Calculated properties

| Crystal | Space group | System | Functional | Remark | Result | measured |
|---|---|---|---|---|---|---|
| lead tin telluride (PbSnTe2) | - | (110) film, about 10 Å thick ({100} on the underlying cubic axes) | r2SCAN+rVV10 | - | electron affinity 3.8 eV | - |
| ordered Ge0.5Si0.5O2 | P2_1 | (0 0 1) face, 7.0 Å film | PBEsol | - | electron affinity 5.1 eV | - |
| InSb-I | - | (1 1 0) face, 11.7 Å film | HSE06 | - | ionization energy 4.9 eV | ionisation energy 4.77 eV (single crystal, (110) face, 300 K, p-type, 5e14 cm-3, photoelectric emission) |
| Lu4IrCuZn2 | R-3m | (10-10) surface, 6.9 Å film | vdW-DF2 | doubtful: it includes the strain energy of another functional's geometry | surface energy 1.3 J/m2 | - |
| cobalt nickel hydride (Co3NiH4) | Pm-3m | - | PBEsol | - | density 8.082 g/cm³; mean distance to the nearest neighbour 1.832 Å; lattice constant a 3.665 Å; mean distance from Ni to its 6 nearest neighbours 1.832 Å; mean distance from Co to its 6 nearest neighbours 1.832 Å | - |
| scandium gallium nitride (Sc5GaN6) | P-3m1 | V_Sc^{0} center (site 3 of 3), 48-atom cell | r2SCAN+D3(BJ)-ATM | doubtful: the moment doesn't fit the electron count, so bands are partly filled on this k-mesh | net spin moment of the cell 2.241 μB; largest spin moment on one atom 0.261 μB | - |
| In3P2As | I-4m2 | (100) surface, 8.5 Å film | HSE06 | - | calculated band gap 1.7 eV | - |
| TiWAl4 | Amm2 | - | LDA | - | density of states within about 0.2 eV of the Fermi level 0.625 states/eV per atom | - |
| ordered Sn0.5Ge0.5 | F-43m | - | LDA | - | density of states within about 0.4 eV of the Fermi level 0.051 states/eV per atom; shear modulus (Hill average) 37.01 GPa; Young's modulus (Hill average) 90.90 GPa; elastic constant C11 91.67 GPa; elastic constant C12 37.71 GPa; elastic constant C44 45.74 GPa | - |
| ordered Mg0.75Cd0.25O | P-43m | - | SevenNet-l3i5+D3(BJ) (machine-learned potential) | - | volume 13 Å³/atom | - |
| α-LiGaO2 | - | (11-20) face, 4.4 Å film | PBEsol | - | electron affinity 3.5 eV | - |
| TaNbC2 | Pmma | - | PBE | - | density of states within about 0.4 eV of the Fermi level 0.406 states/eV per atom | - |
| rock-salt YN | Fm-3m | (1 1 0) face, 10.3 Å film | HSE06 | - | electron affinity 1.9 eV | - |
| Sn3S2TeSe3 | - | sheet | PBE+D3 | - | calculated band gap 0.6 eV | - |
| ordered InTe0.25S0.75 | - | sheet | PBEsol | doubtful: it includes the strain energy of another functional's geometry | energy of mixing from InS and InTe as such sheets 6.981 meV/atom | - |
| H4PF | P63mc | neutral H vacancy (next to 1 F), 36-atom cell | PBEsol | - | net spin moment of the cell 1 μB | - |
| CoCu | R-3m | - | LDA | - | density of states within about 0.2 eV of the Fermi level 1.128 states/eV per atom; mean Fermi velocity 3.054 10⁵ m/s; spin polarisation near the Fermi level -62.91 %; largest spin moment on one atom 1.384 μB | - |
| ordered AlP0.5As0.5 | R3m | - | HSE06@PBE | - | calculated widest gap near the Fermi level 2.051 eV; calculated gap between filled and empty levels 2.051 eV | - |
| 2H-LiNbS2 | P6_3/mmc | (10-10) face, 11.5 Å film | PBEsol | - | mean distance to the nearest neighbour 2.452 Å; distance between the film's outermost nuclei 10.64 Å; shortest distance between two atoms 2.398 Å | - |
| gahnite (ZnAl2O4) | - | - | SCAN | - | calculated widest gap near the Fermi level 4.436 eV; calculated gap between filled and empty levels 4.436 eV | - |
| vanadium fluoride (VF2) | P4_2/mnm | (0 0 1) face, 4.9 Å film | PBE | - | net magnetic moment 1.0 μB/atom | - |
| B1 ScAs | - | V_Sc^{0} center, 32-atom cell, As-rich | SevenNet-0 (machine-learned potential) | - | formation energy 1.1 eV | - |
| ordered PdTe0.5S1.5 | P2_1 | - | PBE | - | lattice constant a 6.121 Å; lattice constant b 6.041 Å; lattice constant c 6.225 Å; density 6.340 g/cm³; mean distance to the nearest neighbour 2.448 Å; β of the conventional cell 96.50 ° | - |
| ordered Sn0.5Si0.5O2 | P2_1 | - | PBE | - | calculated widest gap near the Fermi level 2.935 eV; calculated gap between filled and empty levels 2.935 eV | - |